{"compound": "Cu2 In2 S1 Se3", "space_group": "C2", "method": "HSE06", "hole mass (harmonic mean over directions) [m_e]": 0.338, "energy of mixing from CuInSe2 and CuInS2 in the I-42d structure [meV/atom]": 2.701}
{"compound": "Ca2 O1 S3 Zn2", "space_group": "Pmm2", "method": "WC", "hole mass (harmonic mean over directions) [m_e]": 0.460}
{"compound": "As3 Cd2 K1 Mg2", "space_group": "R-3m", "method": "r2SCAN", "hole mass (harmonic mean over directions) [m_e]": 0.120}
{"compound": "Al1 Co2 Sb1 Ta2", "space_group": "I-42d", "method": "LDA+U", "hole mass (harmonic mean over directions) [m_e]": 0.492}
{"compound": "Br4 Cd2 I4 Pb1 Sn1", "space_group": "P-1", "method": "r2SCAN+rVV10+SOC", "hole mass (harmonic mean over directions) [m_e]": 1.133}
{"compound": "Hf2 S7 Se1 Zr2", "space_group": "Cm", "method": "rev-vdW-DF2", "hole mass (harmonic mean over directions) [m_e]": 0.433}
{"compound": "Al1 Mg2 Na1 S2 Se2", "space_group": "Fmm2", "method": "PBEsol", "remark": "doubtful", "hole mass (harmonic mean over directions) [m_e]": 1.602}
{"compound": "CsIBrF", "space_group": "I4/mmm", "method": "HSE06", "hole mass (harmonic mean over directions) [m_e]": 1.828, "energy of mixing from CsI2F and CsBr2F in the P4/mmm structure [meV/atom]": -13.16}
{"compound": "S4 Sn1 Zr1", "space_group": "C2/c", "system": "atomically thin sheet, thickness of 2 layers", "method": "rev-vdW-DF2", "hole mass (harmonic mean over directions) [m_e]": 0.767}
{"compound": "BeCdSi2P4", "space_group": "I-4", "method": "PBEsol", "hole mass (harmonic mean over directions) [m_e]": 0.304, "shear modulus (Hill average) [GPa]": 52.20, "Young's modulus (Hill average) [GPa]": 131.1, "elastic constant C11 [GPa]": 138.0, "elastic constant C12 [GPa]": 62.52, "elastic constant C13 [GPa]": 66.17}
{"compound": "La1 O8 Sc1 Ta2", "space_group": "P2", "method": "MS1", "remark": "doubtful", "hole mass (harmonic mean over directions) [m_e]": 4.571}
{"compound": "As4 Be1 Mg1 Sn2", "space_group": "I-4", "method": "HSE06", "hole mass (harmonic mean over directions) [m_e]": 0.192}
{"compound": "Mg1 O8 Sr2 V2", "space_group": "R-3m", "method": "PBEsol+U", "remark": "doubtful", "hole mass (harmonic mean over directions) [m_e]": 1.880}
{"compound": "Hf3 S4 Se4 Ti1", "space_group": "Cm", "system": "atomically thin sheet, thickness of 2 layers", "method": "MVS", "hole mass (harmonic mean over directions) [m_e]": 0.214}
{"compound": "Li1 Na1 O2", "space_group": "Cmcm", "method": "PBEsol", "remark": "doubtful", "hole mass (harmonic mean over directions) [m_e]": 1.843}
{"compound": "Cd1 Cl2 S1 Sn1", "space_group": "Cmcm", "method": "rev-vdW-DF2", "hole mass (harmonic mean over directions) [m_e]": 1.544}
{"compound": "Al2 Ge1 Te1", "space_group": "I-42d", "method": "SCAN", "hole mass (harmonic mean over directions) [m_e]": 0.218}
{"compound": "Ga2 O7 Ti2", "space_group": "P2_1/c", "method": "WC", "hole mass (harmonic mean over directions) [m_e]": 1.666}
{"compound": "Bi1 Li1 Sr1", "space_group": "P4/nmm", "method": "r2SCAN", "hole mass (harmonic mean over directions) [m_e]": 0.212}
{"compound": "Al1 Cs1 Te2", "space_group": "I4/mcm", "method": "LDA", "hole mass (harmonic mean over directions) [m_e]": 0.544}
{"compound": "MgIn2SiO6", "space_group": "I4/m", "method": "WC", "remark": "doubtful", "hole mass (harmonic mean over directions) [m_e]": 2.399}
{"compound": "Ca4H6BrCl", "space_group": "C2/m", "method": "PBEsol", "hole mass (harmonic mean over directions) [m_e]": 0.199, "shear modulus (Hill average) [GPa]": 30.71, "Young's modulus (Hill average) [GPa]": 75.69, "highest zone-centre vibration of the computed cell [cm⁻¹]": 1124, "energy of mixing from Ca2H3Br and Ca2H3Cl in the P-3m1 structure [meV/atom]": 2.794, "Poisson's ratio (Hill average)": 0.232}
{"compound": "In2 Mn1 S6 Zr2", "space_group": "C2/m", "method": "r2SCAN+rVV10", "remark": "not the ground state", "hole mass (harmonic mean over directions) [m_e]": 0.361, "largest spin moment on one atom [μB]": 4.457}
{"compound": "Cd4 S1 Se1 Te3 Zn1", "space_group": "Cm", "method": "r2SCAN", "hole mass (harmonic mean over directions) [m_e]": 0.447, "energy of mixing from ZnCd4Se2Te3 and ZnCd4S2Te3 in the Cm structure [meV/atom]": 4.931}
{"compound": "As1 Fr1 Sn1", "space_group": "P6_3mc", "method": "BEEF-vdW", "hole mass (harmonic mean over directions) [m_e]": 0.232}
{"compound": "As2 Au3 Ba6 Sb1", "space_group": "Immm", "method": "r2SCAN+D4", "remark": "doubtful", "hole mass (harmonic mean over directions) [m_e]": 0.578}
{"compound": "Ca4 Ge3 Si1 Sr4", "space_group": "I4mm", "method": "LDA", "remark": "doubtful: the gap is so narrow that the bands may be inverted", "hole mass (harmonic mean over directions) [m_e]": 0.313}
{"compound": "K4AgAu3C8", "space_group": "Fmmm", "method": "HSE06", "remark": "doubtful", "hole mass (harmonic mean over directions) [m_e]": 0.758}
{"compound": "Cd1 Hg1 Mg2 S1 Se3", "space_group": "Cm", "method": "PBEsol", "hole mass (harmonic mean over directions) [m_e]": 0.263, "energy of mixing from Cd2Mg2SSe3 and Hg2Mg2SSe3 in the P3m1 structure [meV/atom]": 1.252}
{"compound": "Ag1 Au1 In2 Mg2 Te6", "space_group": "P1", "method": "r2SCAN", "remark": "doubtful", "hole mass (harmonic mean over directions) [m_e]": 0.216}
{"compound": "Br2 Cl4 Lu1 Sc1", "space_group": "C2", "method": "optB88-vdW", "hole mass (harmonic mean over directions) [m_e]": 1.020, "energy of mixing from ScCl2Br and LuCl2Br in the C2/m structure [meV/atom]": 0.030}
{"compound": "Al2 Ga4 S3 Te3", "space_group": "Cm", "method": "PBEsol+D3", "remark": "doubtful", "hole mass (harmonic mean over directions) [m_e]": 0.702}